DFT results

Q: What does DFT-LDA give for monoclinic Zn2PCl2 (C2/m, no. 12)?
A: The formation energy per atom is -0.79 eV atom⁻¹.

Task: estimate the HSEsol result for orthorhombic CoPt (Pmma, no. 51) (remark: doubtful: the run may have ended in a false, metastable or unconverged electronic or spin state).
Answer: softest optical mode frequency at q = 0 (negative if unstable) -157.3 1/cm

Task: estimate the DFT (PBEsol) result for rhombohedral NaScAg2Cl6 (R3, no. 146) (+1.5% biaxial strain in the (0001) plane).
Answer: V/N 23.4 Å³ per atom

Q: What does DFT (PBEsol) give for tetragonal LaAg2Ga2 (I4/mmm, no. 139)?
A: The near-Fermi-level density of states (DOS, window half-width ≈ 0.2 eV) is 0.562 states/eV per atom, the shear modulus (VRH average) is 33.44 GPa, the isotropic Young's modulus in the Voigt–Reuss–Hill (VRH) scheme is 89.02 GPa, the C11 is 137.9 GPa, the C12 is 44.71 GPa and the C13 is 77.10 GPa.

Q: What does LDA (VWN) give for tetragonal Li4IClBr2 (I-4, no. 82) (remark: doubtful: it includes the strain energy of another functional's geometry)?
A: The ΔH_mix relative to Li2ClBr (I-42d) and Li2IBr (I-42d) is 6.691 meV atom⁻¹.

Task: estimate the PET-OMat-S (machine-learned potential) result for hexagonal Nb4InGeN2 (P-6m2, no. 187) (remark: without LO-TO splitting).
Answer: highest-frequency Γ mode without LO–TO splitting 505 1/cm

Task: estimate the DFT-LDA result for orthorhombic Ni5Al (Cmmm, no. 65) (remark: doubtful: it includes the strain energy of another functional's geometry).
Answer: formation energy per atom -0.30 eV atom⁻¹

Q: What does PET-MAD-S 1.6 (machine-learned potential) give for Li2CaSiS4 (I-42m)?
A: The shear modulus (VRH average) is 24.33 GPa, the isotropic Young's modulus in the Voigt–Reuss–Hill (VRH) scheme is 62.20 GPa, the C11 is 91.07 GPa, the C12 is 16.54 GPa, the C13 is 37.25 GPa and the C33 is 58.23 GPa.